First-principles data

Calculations on F-43m CdTe containing 9.0×10²⁰ cm⁻³ of Cl_Te defects (6.25% of Te sites) (neutral dopants in a periodic supercell, lattice constants fixed at the undoped r2SCAN+rVV10 values, without SOC) with r2SCAN (remark: the same calculation in HSE06 missed its lab check; the Fermi level is uncertain; the sampled k-points may miss some valleys) yield a Fermi energy measured from the top of the valence band of 2.167 eV and an upward shift of the absorption onset energy of 1.094 eV.
With HSE06 on r²SCAN geometries, we obtain for an In atom (bonded to 6 O; 3.74 Å from the defect) at an O vacancy (charge +2; the missing O was bonded to 2 In and 2 Zn; nearest metals Zn at 2.2 Å, In at 2.5 Å, Zn at 2.6 Å, In at 2.7 Å and Zn at 3.6 Å) in a-InGaZnO (In:Ga:Zn = 3:1:1) (remark: such values missed their lab check, which had only other elements; a learned potential made the glass; the sign means little, as η is near 1) an indium-115 quadrupolar coupling C_Q of 180 MHz.